| Formula | Case | Method | Remark | Closest approach d_min of the incident particle to any Cl atom [Å] | Closest approach d_min of the incident particle to any Si atom [Å] | max. recoil energy (target Si atoms) [eV] | max. recoil energy (target Cl atoms) [eV] |
|---|---|---|---|---|---|---|---|
| Cl-Si(100)(2×1) with one Si-Cl bond on each dimer atom | one impact of a neutral 50 eV Kr atom, incident along the normal, on a line that passes 1.91 Å from Si 1.2 Å below the top and 0.14 Å from Si 2.5 Å below the top, slab at 0 K | r2SCAN molecular dynamics | one trajectory, not a mean | 2.64 | 1.63 | 25.80 | 0.43 |